First-principles data

rigid-ion Morse (force field) gives TiSi2O6 [C222, orthorhombic] (-2% uniaxial strain along [100]) a volume of 15.4 Å³ per atom.